Computed values

formula & space group & case & functional & isotropic ¹³C hyperfine coupling a [MHz] & axial ¹³C hyperfine coupling b (A∥ = a + 2b) [MHz] & net spin on the atom (in its Voronoi cell) [electrons] & net s spin on the atom (in its PAW sphere) [electrons] & net p spin on the atom (in its PAW sphere) [electrons] \\
\hline
4H-SiC & P63mc & Ni on Si's site, 4H polytype, charge -1, spin 3/2, on the hexagonal site of Si, about C3v symmetry, nucleus: C with 3 Si at 1.84 to 1.85 Å and 1 Ni at 1.99 Å, 1.99 Å from the atom with the most spin & hybrid DFT (HSE06) & 17.7 & 5.24 & 0.183 & 0.010 & 0.088 \\